Calculated properties

Within r2SCAN+rVV10, neutral V(C) in tetragonal Si2CGe in No. 115 (-1% biaxial strain in the (001) plane of the ordered structure, 32-atom supercell) is found to have a near-Fermi-level density of states (DOS, window half-width ≈ 0.4 eV) of 0.269 states/eV per atom.
monoclinic ordered Sn0.5Ge0.5O2 in No. 3 was studied in DFT-PBE, where its average distance from Ge to its 4 nearest neighbors equals 1.774 Å.